Calculated properties

ordered ZnS0.5Se0.5 (R3m) by DFT-PBEsol => lowest optical phonon at the zone centre (negative if imaginary) 60.86 cm⁻¹, mean electronic relative permittivity 6.717, long-wavelength refractive index (mean over directions) 2.592
Ni12PdFe2Mn (R-3m) by DFT-PBEsol => calculated band gap 0.00 eV
VTi3O8 (Cmmm), (001)-plane biaxial strain: -1.2% by MACE-MPA-0 (machine-learned potential) => volume 10.5 Å³ per atom
CoHfBe2 (Fm-3m) by DFT (LDA) => volume 11.0 Å³ per atom